* orthorhombic WNbO4 (Cmmm), -2.4% axial strain in the [100] direction: DFT (PBE) longest distance from Nb to its first shell of neighbours 2.057 Å, mean transverse strain 0.525 %